DFT results

formula & space group & system & theory & result \\
\hline
Ti4SiB7 & Pmmm & - & DFT (PBEsol) & density ρ 4.53 g/cm³; energy relative to the most stable decomposition products 31 meV atom⁻¹; DOS(E$_{F}$) 0.16 per eV per atom \\
FeSi-type osmium monosilicide & - & NM calculation & DFT (r2SCAN) & G 87.7 GPa; Young's modulus E 233 GPa \\
trigonal LaAlTeO$_{6}$ & P$\bar{3}$1c, no. 163 & - & DFT (r2SCAN) & E$_{f}$ -2.59 eV atom⁻¹ \\
ZnLi$_{10}$GeSi$_4$Te$_4$Se$_{12}$ & C2 & - & r2SCAN+rVV10 & V/N 24.1 Å^3/atom \\
monoclinic Mg$_{4}$MnTaN$_{6}$ & C2/m, no. 12 & - & DFT (r2SCAN) & G 135 GPa; Young's modulus E 326 GPa \\
CsY2CuTe2Se2 & P3m1 & neutral Te vacancy & r2SCAN+rVV10 & total magnetic moment difference (cell with one vacancy minus perfect cell) 0.99 μB \\
Th3Te & Pbcm & - & DFT (PBEsol) & mean surface energy of the equilibrium morphology 0.57 J m-2; area fraction of the dominant facet family in the Wulff shape 62 %; equilibrium morphology flatness 2.98; equilibrium crystal shape (ECS) elongation 1.05; equilibrium crystal shape (ECS) sphericity Ψ 0.71; 5 nm particle formation energy -0.230 eV atom⁻¹ \\
Ni13Ir8Al2B6 & Fm-3m & - & DFT (r2SCAN) & V/N 11.0 Å^3/atom \\
monoclinic ordered K$_{0.5}$Na$_{0.5}$BiSe$_{2}$ & P2/m, no. 10 & - & G0W0 with spin-orbit coupling & theoretical electronic band gap 1.37 eV \\
Cs2Ta(O2)ClF4 & Cmc21 & - & r2SCAN+rVV10 & E$_{f}$ -2.77 eV atom⁻¹ \\
β-MoGe2 & I4/mmm & - & DFT (r2SCAN) & rms Fermi velocity 5.15 10⁵ m/s; plasma frequency along the a axis 2.01 eV; plasma frequency along the b axis 2.01 eV; c-axis plasma frequency 2.57 eV \\
tetragonal ordered Mg$_{0.5}$Cd$_{0.5}$Se & I$\bar{4}$2d, no. 122 & - & r2SCAN+rVV10 & theoretical min. direct gap 2.11 eV \\